Computed values

## TaRuB (Pmma), neutral V_Ru (3-fold site), relative to the pure elements, supercell of 36 atoms
MACE-MPA-0 (machine-learned potential) results
defect formation enthalpy ΔHf: 2.8 eV